Computed values

## low quartz (SiO2), oxygen vacancy (V_{O}), spin-polarized, total moment 0 μB at charge state +2 and 1 μB at charge state +1
DD-r2SCAN results
remark: one charge is never the lowest (negative U); such values missed their lab check
vertical photoluminescence energy for electron capture at charge +2: 2.59 eV
vertical excitation energy from the defect level to the CBM, initial charge state +1: 8.08 eV
vertical PL energy, valence band hole captured by the defect at q = +1: 2.50 eV
vertical optical ionization energy, hole to the valence band, initial charge state +2: 7.99 eV

## a-InGaZnO4 (low density, 4.75 g/cc), O atom (neighbours Zn at 1.91 Å (which has 3 O), In at 2.10 Å (5 O), In at 2.10 Å (4 O); 2.87 Å from the defect) at an O vacancy (charge 0; the missing O was bonded to 2 In, 1 Ga and 1 Zn; nearest metals Zn at 1.8 Å, Ga at 1.9 Å, In at 2.6 Å, In at 2.6 Å and Ga at 3.3 Å)
r2SCAN results
remark: not checked against measurements; a learned potential made the glass; with the core hole its sign may differ
initial-state O 1s core-level shift (CLS) from the mean O binding energy in the defect-free film: 0.51 eV
initial-state O 1s core-level binding energy shift relative to the same atom in the defect-free structure: 0.54 eV